Simulation summary

Compound; System; Functional; Remark; IP [eV]
Pt3TeSSe4; free-standing 2D crystal, uniaxial Δa/a0 = +0.8%, with a the shortest lattice vector; HSE06@PBE; doubtful; 6.1
W2Se3Te; sheet; PBEsol; doubtful; 5.2
SnGeSb4Se4Te4; free-standing 2D crystal; PBEsol; doubtful; 4.9
SnSb2Te4; free-standing 2D crystal, in-plane strain: -1%, biaxial; PBE+SOC; -; 4.6
Al4TeSe2S; free-standing 2D crystal, +4% in-plane uniaxial strain perpendicular to the shortest lattice vector; PBEsol+D3; doubtful; 5.3
In4Se3S; sheet; WC; doubtful; 6.0
Sb2Te3; sheet, -1% biaxial strain in its plane; r2SCAN; -; 5.0
WSSe; free-standing 2D crystal; HSE06@PBE; doubtful; 6.0
HfNBr; free-standing 2D crystal; PBE; -; 6.2
InSe; free-standing 2D crystal; r2SCAN+SOC; -; 6.2
Ga4Te2SeS; free-standing 2D crystal, in-plane strain: -2.4%, biaxial; HSE06@PBE; doubtful; 5.5
GaSe; free-standing 2D crystal, using the GaTe cell parameters; PBE; -; 5.7
Ge2PBr; sheet, -1.2% uniaxial strain along a shortest lattice vector; PBE; -; 5.5
Li4OI2; free-standing 2D crystal, in-plane strain: +0.75%, biaxial; PBEsol; -; 6.0
SnSb2S2Te2; free-standing 2D crystal, in-plane strain: +1%, biaxial; r2SCAN+rVV10; doubtful; 4.7
GeSb2Se2Te2; free-standing 2D crystal, -2% in-plane uniaxial strain perpendicular to the shortest lattice vector; HSE06@PBE; doubtful; 4.7